First-principles data

formula & symmetry & system & method & remark & IP [eV] \\
\hline
Ti2TeSe6 & - & sheet & HSE06 hybrid DFT & - & 5.8 \\
MgCd$_3$Zn$_2$S$_6$ & #157 & (10$\bar{1}$0) facet, t$_{film}$ = 6.0 Å & EV93 & - & 5.9 \\
Mg2STe & I-42d & (110) surface, 6.4 Å film & MS1 & - & 5.8 \\
ordered CdSe$_{0.2}$Te$_{0.8}$ & #44 & (100) facet, t$_{film}$ = 9.1 Å & PBEsol+D3 & - & 5.3 \\
LiMgInO3 & Imm2 & (010) surface, 8.6 Å film & SCAN & - & 5.7 \\
AgSbS$_2$ & #99 & (100) facet, t$_{film}$ = 8.2 Å & rMS-RPBEl & - & 4.9 \\
SnGeSiO$_6$ & #149 & (11$\bar{2}$0) facet, t$_{film}$ = 7.2 Å & HSE06 hybrid DFT & doubtful: the cells may differ in a second way, such as a distortion that only some of them made, so their differences needn't come from the stated change & 8.8 \\
PbS2 & Pa-3 & (001) surface, 10.3 Å film & DFT (PBEsol) & - & 4.2 \\
InBiSe$_2$ & #160 & (11$\bar{2}$0) facet, t$_{film}$ = 6.3 Å & r2SCAN meta-GGA & - & 4.6 \\
USeTe & #62 & (110) facet, t$_{film}$ = 3.7 Å & r2SCAN meta-GGA & - & 5.4 \\
RbHS & #63 & (100) facet, t$_{film}$ = 7.3 Å & HSE06 hybrid DFT & - & 4.9 \\
Al$_2$GeO$_5$ & #63 & (001) facet, t$_{film}$ = 14.2 Å & DFT (PBEsol) & - & 8.0 \\
FrKCl2 & R-3m & (11-20) surface, 9.3 Å film & HSE06 hybrid DFT & - & 6.5 \\
RbLaSe2 & R-3m & (11-20) surface, 17.6 Å film & r2SCAN+D3(BJ) & - & 4.4 \\
ordered PbS$_{0.6}$Te$_{0.4}$ & #166 & (010) facet, t$_{film}$ = 8.7 Å & r2SCAN meta-GGA & - & 4.8 \\
CsK$_2$Br$_3$ & #71 & (010) facet, t$_{film}$ = 3.4 Å & r2SCAN+D4 & - & 6.0 \\
ordered Mg$_{0.25}$Zn$_{0.75}$Se$_{0.75}$Te$_{0.25}$ & #156 & (11$\bar{2}$0) facet, t$_{film}$ = 4.1 Å & HSE06 hybrid DFT & - & 6.6 \\
Ba7Sb4O & C2/m & (010) surface, 8.5 Å film & r2SCAN meta-GGA & - & 3.0 \\
CsO$_4$Br & #141 & (001) facet, t$_{film}$ = 7.4 Å & HSE06 hybrid DFT & - & 8.5 \\
Pb$_3$CdSnTe$_5$ & #8 & (010) facet, t$_{film}$ = 9.0 Å & HISS & - & 5.3 \\
HgGa4P4Se & R3m & (11-20) surface, 5.8 Å film & DFT (PBEsol) & - & 5.5 \\
NbO2I & - & Br substituting for I in a sheet, 25% Br & r2SCAN meta-GGA & doubtful & 6.2 \\
SrZnOTe & #36 & (100) facet, t$_{film}$ = 6.4 Å & HISS & - & 5.6 \\
Na2MgSnSe4 & I-4 & (100) surface, 10.3 Å film & r2SCAN meta-GGA & - & 6.2 \\
RbLi2F3 & I4/mmm & (100) surface, 5.8 Å film & r2SCAN+D3(BJ)-ATM & - & 7.1 \\
Pb$_3$SnSe$_3$Te & #99 & (110) facet, t$_{film}$ = 6.3 Å & HSE06 hybrid DFT & - & 4.1 \\
Ga$_2$AlAs$_3$ & #5 & (100) facet, t$_{film}$ = 18.0 Å & HSE03 & - & 5.4 \\
cubic RuSe$_2$ & - & (001) facet, t$_{film}$ = 6.0 Å & HSE06@PBE & - & 5.4 \\
LaPTe & #62 & (010) facet, t$_{film}$ = 8.0 Å & optPBE-vdW & - & 4.6 \\
ordered BeHg$_{0.5}$Zn$_{0.5}$Se$_2$ & #8 & (010) facet, t$_{film}$ = 3.9 Å & HISS+SOC & - & 7.0 \\
CaIn$_2$Ge$_2$ & #164 & (11$\bar{2}$0) facet, t$_{film}$ = 4.4 Å & HSE06 hybrid DFT & - & 4.5 \\
MgSnAt$_4$ & #12 & isolated sheet, 1L & MGGAC & - & 5.5 \\